First-principles data

Y$_3$Sc$_2$InN$_6$ (space group C2/m) was studied in DFT (r2SCAN), where its unit-cell edge length a equals 10.57 Å, its unit-cell parameter b equals 4.761 Å, its length of lattice vector c equals 6.683 Å, its density equals 5.780 g/cm³, its nearest-neighbor distance averaged over all atoms equals 2.296 Å and its conventional unit-cell parameter β equals 108.4 degrees.
the ScCo$_2$(10$\bar{1}$0) surface (space group P6$_3$/mmc) (12.4 Å thick layer) was studied in r2SCAN+rVV10, where its work function φ equals 3.5 eV.
Within MS-B86bl, a neutral Tl antisite on the Br site in TlCdAsBr$_6$ (space group P312) (27-atom simulation cell, with respect to the elemental phases) (remark: doubtful: it includes the strain energy of another functional's geometry) is found to have a defect formation enthalpy ΔH$_f$ of 1.6 eV.
A neutral native Bi interstitial in Pd$_3$Bi$_2$S$_2$ (space group I2$_1$3) (simulation box of 28 atoms) was studied in DFT (PBEsol), where its density of states within about 0.4 eV of the Fermi energy equals 0.372 states/eV per atom.